Simulation summary

- HfZrN2 (space group P-6m2), Ti_Hf, on 1 of 9 sublattice sites: GGA-PBEsol electronic density of states near the Fermi level (within about 0.4 eV) 0.264 states/eV per atom